- CoTiGe(100) (#62), 6.1 Å thick layer: BEEF-vdW mean density of states in a window of roughly ±0.2 eV centred on E_F 0.688 states/eV per atom
- hcp Sn(101̄0), 11.7 Å thick layer: HSE03+SOC workfunction 4.21 eV [lab value: Sn (β (white), I41/amd): work function = 4.42 eV (photoelectric)]
- InTi₅ (#38): SevenNet-l3i5 (machine-learned potential) bulk modulus 108 GPa
- NiSr₂F₆ (#164): r²SCAN (remark: doubtful) CBM effective mass 4.91 m₀